Calculated properties

DFT-PBEsol run on Mo6Al7 (R-3m), -2% uniaxial strain along [0001] finished: density of states within about 0.4 eV of the Fermi energy = 0.551 states/eV per atom, strain energy per atom = 6.180 meV/atom, σ (uniaxial, tension positive) = -6.931 GPa
rSCAN run on hexagonal MgMoN2 (P-6m2) finished: density of states within about 0.4 eV of the Fermi energy = 0.371 states/eV per atom
DFT-r2SCAN run on Sc4CSeS2 (P-1) finished: density of states within about 0.4 eV of the Fermi energy = 0.321 states/eV per atom
DFT (LDA) run on orthorhombic ordered TaAs0.5P0.5 (Imm2), Imm2 order with 33% unlike pairs finished: density of states within about 0.4 eV of the Fermi energy = 0.211 states/eV per atom
AM05 run on rhombohedral RuCo2Ni2Si10 (R3m) finished: density of states within about 0.4 eV of the Fermi energy = 0.266 states/eV per atom
WC run on InB5P3Sb3 (P3m1) finished: density of states within about 0.4 eV of the Fermi energy = 0.150 states/eV per atom
rVV10 run on trigonal NbWZr2S8 (P3m1), at 1.5 GPa finished: density of states within about 0.4 eV of the Fermi energy = 0.359 states/eV per atom
DFT-PBEsol run on tetragonal HfTaMn2 (I41/amd) finished: density of states within about 0.4 eV of the Fermi energy = 0.865 states/eV per atom, electron spin polarization in an energy window around EF = -17.43 %, largest on-site spin moment = 0.278 μB, total energy with respect to the P4/mmm-ordered phase = 5.556 meV/atom
DFT (LDA) run on rhombohedral Y3Pd2Al7 (R-3m) finished: density of states within about 0.4 eV of the Fermi energy = 0.495 states/eV per atom
optB88-vdW run on monoclinic SnCd5Se3TeS2 (Cm) finished: density of states within about 0.4 eV of the Fermi energy = 0.095 states/eV per atom
DFT-HSE06 run on orthorhombic ordered Sc2In0.5Al0.25Ga0.25 (Imm2), +3% biaxial strain in the (100) plane finished: density of states within about 0.4 eV of the Fermi energy = 0.862 states/eV per atom
BEEF-vdW run on monoclinic CoCu6Al7 (P2/m) finished: density of states within about 0.4 eV of the Fermi energy = 0.267 states/eV per atom